DFT results

Experimentally, unstrained H2NiO2 (hexagonal, P-3m1) has a = 3.12 Å. Experimentally, unstrained H2NiO2 (β, P-3m1) has a density of 3850 kg/m³. When brucite-type H₂NiO₂ (-0.75% biaxial strain in the (0001) plane) is calculated with rev-vdW-DF2, the lattice parameter a is 3.119 angstrom, the c-axis length is 4.475 angstrom, the crystal density is 4.083 g cm⁻³, the nearest-neighbor distance averaged over all atoms is 1.196 angstrom, the min. Ni–1NN distance is 2.063 angstrom and the longest center-to-vertex distance in the Ni coordination polyhedron is 2.063 angstrom.
When orthorhombic WMoO₆ in No. 65 is calculated with r²SCAN, the E_form is -2.14 eV atom⁻¹.
When Fe2Co5Pt3 in P3m1 is calculated with SevenNet-0 (machine-learned potential) (remark: without LO-TO splitting), the highest Γ-point phonon frequency is 313 cm-1.
We ran MACE-MPA-0 (machine-learned potential) on rhombohedral GaAl₃O₆ in No. 146 and found that its lowest zone-centre optic mode frequency (negative when imaginary) is 209.3 cm-1.
We ran SevenNet-0 (machine-learned potential) on W3MoGeSi7 in I4mm and found that its single-crystal elastic constant C44 is 51.58 GPa.
We ran MACE-MPA-0 (machine-learned potential) on rhombohedral Au₄GaAl₇ in No. 160 and found that its cell volume per atom is 18.7 Å³ per atom.
We ran r²SCAN on TaAl in P4/mmm (remark: without LO-TO splitting) and found that its highest Γ-point phonon frequency is 311 cm-1.
When tetragonal Sr₂TiPbO₆ in No. 123 is calculated with GGA-PBEsol, the E_form is -2.38 eV atom⁻¹.